Simulation summary

low-density amorphous InGaZnO₄ (5.24 g/cm³), O atom (bonded to 2 In, 1 Ga and 1 Zn; 3.87 Å from the defect) at interstitial H (charge +1; as a hydroxyl; nearest metals Zn at 2.4 Å, In at 2.5 Å, In at 2.7 Å, In at 2.7 Å and Zn at 3.6 Å) / r2SCAN meta-GGA (remark: such values missed their lab check; a learned potential made the glass) / ¹⁷O quadrupole coupling C_Q (eQV_zz/h) 5.09 MHz / quadrupolar asymmetry 0.16
amorphous In-Ga-Zn-O (In:Ga:Zn = 3:1:1), O atom (bonded to 3 In and 1 Zn at 1.93 to 2.37 Å), undefected host, quenched structure no. 2 / HSE06 on r2SCAN geometries (remark: such values missed their lab check; a learned potential made the glass) / ¹⁷O quadrupole coupling C_Q (eQV_zz/h) 1.87 MHz